Computed values

- Na3CoH6 (Fm-3m), start: HSE06: GW (G₀W₀@HSE06) calculated electronic band gap 4.73 eV
- K4Tc2NCl9 (P4/mmm): r2SCAN+rVV10 calculated electronic band gap 1.34 eV
- Mg3Mn2Zn3 (Pn-3m): r2SCAN meta-GGA calculated electronic band gap 0.00 eV
- Na2AgI4 (P-1): r2SCAN meta-GGA calculated electronic band gap 0.30 eV